First-principles data

We ran MACE-MPA-0+D3(BJ) (machine-learned potential) on C₄H₁₂F₄O₂Se₂Sn₂ (P-1, No. 2) and found that its volume is 13.3 Å³/atom.
When Zr₃Sb₄ (I4/mmm, No. 139) is calculated with WC, the density of states within about 0.2 eV of the Fermi level is 0.516 states/eV per atom.
When Fe₆C₃N₂ (R-3m, No. 166) is calculated with MACE-MPA-0 (machine-learned potential) (remark: doubtful: it relaxed to a cell whose proportions differ from the given one's by over 8%), the lowest optical phonon at the zone centre (negative if imaginary) is 32.11 cm⁻¹.
When Al₃Ga₅TeSe₇ (P3m1, No. 156) ((0001) in-plane biaxial strain of -1.5%) is calculated with r2SCAN+D3(BJ), the hole mass (harmonic mean over directions) is 0.271 m_e, the energy relative to the unstrained cell is 4.674 meV/atom and the mean in-plane stress, positive in tension is -1.937 GPa.